DFT results

At the r2SCAN level, Ti5In2Bi [I4/mmm] shows a per-atom electron population of the occupied Bi(6s) states of 1.6, a normalized first moment of the occupied Bi 6s projected density of states about EF of -12.12 eV, a per-atom electron population of the occupied Bi(6p) states of 3.7 and a normalized first moment of the occupied Bi 6p projected density of states about EF of -4.02 eV.

According to r2SCAN+rVV10, monoclinic PdCoSb6 [C2/m, #12] has a per-atom electron population of the occupied Sb(5p) states of 3.3 and a normalized first moment of the occupied Sb 5p projected density of states about EF of -3.65 eV.

According to r2SCAN, rhombohedral Al2BaAs2O7 [R32, #155] has a per-atom electron population of the occupied As(4p) states of 1.7, an As 4p-band center vs. VBM (occupied states) of -3.47 eV, a per-atom electron population of the occupied O(2p) states of 5.1 and an O 2p-band center vs. VBM (occupied states) of -2.71 eV.

At the r2SCAN+rVV10 level, NaPb2InCl6 [R3] shows a per-atom electron population of the occupied Cl(3p) states of 5.5 and a Cl 3p-band center vs. VBM (occupied states) of -2.59 eV.